Calculated properties

vdW-DF2 run on Br2 adsorption complex on clean Ir(111), coverage 0.98 per nm², reacted: split into 2 × Br (on Ir), 1 Br-Br bond opened (remark: the same calculation in r2SCAN+rVV10 missed its lab check) finished: energy change on reactive adsorption of the gas-phase molecule (negative if exothermic) = -2.67 eV